Computed values

[HSE] SrMg3SnN4 (Cm): calculated energy gap = 2.04 eV
[r2SCAN+SOC] Ti2SbTe2 (R-3m), sheet, 3L: calculated energy gap = 0.00 eV
[HSE] Ca3ZnAl3Sn2 (P-62m): calculated energy gap = 0.00 eV
[HSE] Ca4CuNi3Si8 (C2/m): calculated energy gap = 0.00 eV
[HSE] Fe13Si2 (C2/m), (001) facet, 14.0 Å thick film: calculated energy gap = 0.00 eV
[HISS] Pb3SnSe2Te2 (Cm), (010) facet, 8.8 Å thick film: calculated energy gap = 1.49 eV
[GGA-PBEsol] CsRbSc2S4 (Pm): calculated energy gap = 1.65 eV
[r²SCAN] Co4Se3S5 (R3): calculated energy gap = 0.00 eV
[HLE17] Na3Ba3As2Bi, (10-10) film, ca. 7 Å thick, in the ordered crystal's own setting, outermost Ba sites occupied by Ca: calculated energy gap = 0.72 eV
[MVS] NaAgCd2In2S6 (Pm): calculated energy gap = 1.24 eV
[HSEsol+SOC] Zr2PdAl3 (P6_3/mmc): calculated energy gap = 0.00 eV
[HSE12s] NaLaTiO4 (P4/nmm), (100) facet, 3.7 Å thick film: calculated energy gap = 5.28 eV
[HSE06+D3(BJ)] aluminum sulfide (Cmc2_1): calculated energy gap = 3.53 eV; vs expt.: Al2S3 (wurtzite): band gap 4.1 eV (298 K)
[EV93] MoRu3Ge4 (R3): calculated energy gap = 0.00 eV
[SG4] InAu2SbBi2, (11-20) film, about 9 Å thick (on the ordered crystal's own axes), with Al for the outermost In: calculated energy gap = 0.00 eV
[r²SCAN] LaRhGe (I4_1md), (110) facet, 6.1 Å thick film: calculated energy gap = 0.00 eV
[HSE06@PBE] CdHgS2 (R3m), (11-20) facet, 6.2 Å thick film: calculated energy gap = 2.14 eV
[HSE] Ti2TaMo6 (C2/m), (010) facet, 6.6 Å thick film: calculated energy gap = 0.00 eV
[HISS] sodium diselenide (P6_3/mmc), (11-20) facet, 9.3 Å thick film: calculated energy gap = 2.09 eV
[LDA] Zr4AuAs (P4/mcc): calculated energy gap = 0.00 eV
[HSEsol] RbKAu2 (Amm2): calculated energy gap = 0.19 eV
[HSE06+D3(BJ)] Ti2S3Te (Pm): calculated energy gap = 0.00 eV
[HSE12s] MgLa2 (Cmcm), (001) facet, 8.6 Å thick film: calculated energy gap = 0.00 eV
[r²SCAN] GaAl7Sb8 (Pmm2): calculated energy gap = 1.17 eV